r2SCAN+D4 run on rhombohedral ZnPoO3 (R3c) finished: net moment = 0.0 μB/atom